First-principles data

[DFT-r2SCAN] monoclinic PdRuIrNiSi₈ (space group P2/m, No. 10): E_form = -0.3 eV per atom
[DFT-PBEsol] rhombohedral InAlS₃ (space group R3c, No. 161): E_form = -0.8 eV per atom
[DFT-PBEsol] orthorhombic ordered PdGe₀.₅Si₀.₅ (space group Pmn2₁, No. 31) (remark: doubtful: it includes the strain energy of another functional's geometry): E_form = -0.6 eV per atom
[DFT-PBEsol] Rb2LiInCl6 (space group Fm-3m): E_form = -1.7 eV per atom
[vdW-DF] cubic Li₃As (trilithium arsenide) (space group Fm3̄m, No. 225) (remark: doubtful: it includes the strain energy of another functional's geometry): E_form = -0.7 eV per atom; vs measured: Li3As (P63/mmc): formation enthalpy -340 kJ/mol
[DFT (LDA)] Sn4As3 (space group R-3m) (remark: doubtful: it includes the strain energy of another functional's geometry): E_form = 0.0 eV per atom
[DFT (LDA)] monoclinic ordered Ni₂Ge₀.₂₅Si₀.₇₅ (space group Pm, No. 6): E_form = -0.6 eV per atom
[DFT-r2SCAN] monoclinic MoSTe (space group Cm, No. 8), nanosheet, 1-layer (remark: doubtful: it includes the strain energy of another functional's geometry): E_form = -0.6 eV per atom
[BLYP] triclinic ordered In₀.₂₅Ga₀.₂₅Al₀.₅N (space group P1, No. 1) (remark: doubtful: it includes the strain energy of another functional's geometry): E_form = -0.9 eV per atom
[DFT-r2SCAN] trigonal Na₁₄Mn₂O₉ (space group P3̄, No. 147) (remark: doubtful: it includes the strain energy of another functional's geometry): E_form = -1.5 eV per atom
[PET-OMat-S (machine-learned potential)] monoclinic Ni₃P₂Cl₂ (space group C2/m, No. 12): E_form = -0.4 eV per atom
[DFT-PBE] tetragonal Ba₂SnTiO₆ (space group P4mm, No. 99): E_form = -2.6 eV per atom
[DFT-PBEsol] orthorhombic TaPtAl₂ (space group Pmc2₁, No. 26): E_form = -0.5 eV per atom
[MACE-MPA-0+D3(BJ) (machine-learned potential)] Na3LiNb4O12 (space group C2): E_form = -2.6 eV per atom
[vdW-DF2] tetragonal CuO (copper monoxide) (space group P4₂/mmc, No. 131) (remark: doubtful: it includes the strain energy of another functional's geometry): E_form = -0.7 eV per atom; vs measured: CuO (monoclinic, C2/c): formation enthalpy -155 kJ/mol (298 K)
[DFT-r2SCAN] monoclinic Ge₄OS₃ (space group Pm, No. 6) (remark: doubtful: it includes the strain energy of another functional's geometry): E_form = -0.4 eV per atom
[PBE+D3] monoclinic MgZn₃Cd₂O₆ (space group Cm, No. 8): E_form = -1.5 eV per atom
[PBE+D3] rhombohedral ordered Cd₀.₄Zn₀.₆S₀.₆Te₀.₄ (space group R3m, No. 160) (remark: doubtful: it includes the strain energy of another functional's geometry): E_form = -0.6 eV per atom
[rSCAN] Ti2SiGe (space group P-6m2) (remark: doubtful: it includes the strain energy of another functional's geometry): E_form = -0.4 eV per atom
[PBE+D3(BJ)] monoclinic ordered Hf₀.₅Zr₀.₅STe (space group Pm, No. 6): E_form = -1.3 eV per atom
[DFT-PBEsol] Ga2Al2GeO8 (space group C2/m): E_form = -2.3 eV per atom
[DFT-r2SCAN] monoclinic AuNi₃Sn₄ (space group P2/m, No. 10) (remark: doubtful: it includes the strain energy of another functional's geometry): E_form = -0.2 eV per atom
[PET-OMat-S+D3(BJ) (machine-learned potential)] monoclinic ordered Cd₀.₅Zn₀.₅PS₃ (space group C2, No. 5): E_form = -0.5 eV per atom
[PET-OMat-S (machine-learned potential)] orthorhombic Fe₃Co (space group Pmma, No. 51): E_form = 0.0 eV per atom
[DFT (LDA)] α-germanium(II) selenide (space group Pnma, No. 62), nanosheet, 1-layer (remark: doubtful: it includes the strain energy of another functional's geometry): E_form = -0.1 eV per atom
[PET-OMat-S (machine-learned potential)] orthorhombic GaBSbP (space group I2₁2₁2₁, No. 24): E_form = 0.1 eV per atom
[revPBE] monoclinic SnSi₂ (space group Cm, No. 8) (remark: doubtful: it includes the strain energy of another functional's geometry): E_form = 0.1 eV per atom
[DFT (LDA)] triclinic Te₄S₅ (space group P1, No. 1) (remark: doubtful: it includes the strain energy of another functional's geometry): E_form = 0.0 eV per atom
[DFT (LDA)] rhombohedral ordered CdS₀.₅Te₀.₅ (space group R3m, No. 160): E_form = -0.5 eV per atom
[DFT-r2SCAN] orthorhombic ordered GaP₀.₄Sb₀.₆ (space group Imm2, No. 44): E_form = -0.3 eV per atom
[RPBE] orthorhombic ordered Ta₀.₂₅Nb₀.₇₅Ru (space group Cmmm, No. 65) (remark: doubtful: it includes the strain energy of another functional's geometry): E_form = -0.3 eV per atom
[DFT-PBEsol] monoclinic ScInAlN₃ (space group Cm, No. 8): E_form = -1.0 eV per atom